1. HfTa2NbC4 in P4/mmm: r2SCAN+rVV10 density of states within about 0.2 eV of the Fermi energy 0.296 states/eV per atom